Q: What does PBEsol+D3 give for LiInSe₂ (Pna2₁) (-1% biaxial strain in the (010) plane)?
A: The electron effective mass is 0.21 m_e.